Simulation summary

With DFT-HSE06, we obtain for the (11-20) facet of B4CrTa (P6/mmm, hexagonal) (t_film = 4.6 Å) (remark: doubtful: the result may owe much to the strain of another method's geometry) a maximum local spin moment of 2.034 μB.
Calculations on copper(II) hexafluorosilicate (P-1, triclinic) with DFT-HSE06 yield a maximum local spin moment of 0.873 μB.
With HSE12s, we obtain for the (100) facet of F6FeMgSn (C2, monoclinic) (t_film = 5.3 Å) a maximum local spin moment of 3.544 μB.
Calculations on the (100) facet of SnTiZr (I4/mmm, tetragonal) (t_film = 7.9 Å) with DFT-PBEsol (remark: doubtful) yield a maximum local spin moment of 0.903 μB.